DFT results

Compound  Space group  Case  Theory  Result
KLaI4  P4/mmm, No. 123  -  DFT (r2SCAN)  energy of formation -1.83 eV/atom
MgZn6Se5Te2  R3m, No. 160  +1.6% biaxial strain in the (0001) plane  hybrid DFT (HSE06)  theoretical band gap 1.33 eV
Sc2MnGeO6  R3, No. 146  -  DFT (r2SCAN)  volume 11.1 Å³/atom
Hf3PtCu2Zn3  P-62m, No. 189  -  DFT (PBEsol)  density 12.24 g/cm³; mean distance to the nearest neighbour 2.589 Å; lattice constant a 6.831 Å; lattice constant c 3.538 Å; mean distance from the Pt site to its 9 nearest neighbours 2.629 Å
Ag5SbO4Se  P4/nmm, No. 129  -  DFT (PBEsol)  density of states within about 0.4 eV of the Fermi level 0.120 states/eV per atom
Zn3BN3  P4/mmm, No. 123  -  DFT (PBEsol)  density of states within about 0.2 eV of the Fermi level 0.069 states/eV per atom; elastic constant C11 286.9 GPa; elastic constant C12 82.74 GPa; elastic constant C13 83.91 GPa; elastic constant C33 277.7 GPa; elastic constant C44 20.34 GPa
NbRu2CoAl2  Pmma, No. 51  -  r2SCAN+rVV10  net moment 0.04 μB/atom
3R-cuprous aluminate  -  -  HSE06+BSE  energy of the lowest bright exciton 3.591 eV; refractive index at 589 nm with excitons 2.460
MnAu2Sn  Fm-3m  -0.75% uniaxial strain along [111]  PBEsol+DMFT  theoretical band gap 0.00 eV
Ge3Si2C  Cm  at 6 GPa  GFN1-xTB (tight binding)  density of states within about 0.2 eV of the Fermi level 0.049 states/eV per atom
LiInGa4Se8  P-42m, No. 111  -  PET-OMAD-S (machine-learned potential)  lowest optical phonon at the zone centre (negative if imaginary) 41.56 cm⁻¹
AlSiGe2C3N  Pm  -  HISS+SOC  mean electron mass 0.37 m_e